Simulation summary

Crystal  Symmetry  System  Method  Remark  Result
MoSi2  #139  (110) SF, 1/4[1-11] shift, compressed by 3% perpendicular to the fault, work against the constant load included  DFT (r2SCAN)  rough  expansion normal to the fault -0.09 Å
bare (-111) surface of monoclinic ZrO2  -  O atom (in HO2; bonded to O, and to 2 Zr of the surface) of reacted H2O2 (split into HO2 (on Zr) and H (on O)), surface coverage 0.75 nm⁻²  r2SCAN ΔSCF on r2SCAN+rVV10 geometries  not checked against measurements; other products may be lower  initial-state part of the O 1s shift (relative to O bonded to H and O in gaseous H2O2) -0.42 eV
reaction Ru(C6H6)(tmm)* → Ru(cyclo[CCHCHCHCHCH])(tmm)* + H* on Ru(0001)  -  tmm: trimethylenemethane  r2SCAN+rVV10//rev-vdW-DF2  this method puts whole depositions too far uphill  reaction energy (each species adsorbed separately) -3.56 eV
beta-Ga2O3  #12  Ta incorporated on the Ga sublattice, Ga_oct site, charge state +2, scattering by free carriers not included, isotropic average  r2SCAN + T-matrix and Boltzmann transport  this method missed its lab check on dopants that give free carriers; the defect's scattering is probably a little low  lattice thermal conductivity at 300 K (1e17 defects/cm³) 18.7 W/(m K); lattice thermal conductivity at 300 K (1e18 defects/cm³) 18.6 W/(m K); lattice thermal conductivity at 300 K (1e19 defects/cm³) 17.8 W/(m K); lattice thermal conductivity at 300 K (1e20 defects/cm³) 13.7 W/(m K); lattice thermal conductivity at 300 K (1e21 defects/cm³) 7.13 W/(m K)
CF3COOH adsorbed on silicon (100)-(2×1) with one OH and one H on every dimer, the OH groups lined up on the same side of the row  -  molecularly adsorbed at 0.85 per nm²  ωB97M-V//r2SCAN+rVV10  not checked against measurements; at best metastable, as a reacted form is lower in r2SCAN+rVV10  adsorption energy (negative if bound) -0.80 eV
gas-phase dissociative ionization e⁻ + iBu → Me2C=CH2 + H⁺ + 2 e⁻  -  parent molecule: isobutyl radical  B2GP-PLYP-D3(BJ)//ωB97X-D3(BJ)  not checked against measurements  thermochemical threshold energy at 0 K 14.81 eV
bare Mo(110) substrate  -  ordered monolayer of the thiol C8H18S (R-SH → RS* + ½ H2, R = octyl), 2-molecule cell, 4.09 molecules/nm²  optB88-vdW on rev-vdW-DF2 geometries  not checked against measurements  reaction energy per molecule (from the uncoated surface and the gas, negative if favourable) -3.26 eV
wurtzite AlN with Be on 8.33% of the cation sites and Hf on 8.33% of the cation sites  -  stress-free, one quasi-random Al40Be4Hf4N48 cell  r2SCAN+rVV10  -  volume per cation site 21.02 Å³; c/a ratio 1.579; mean internal parameter u 0.3859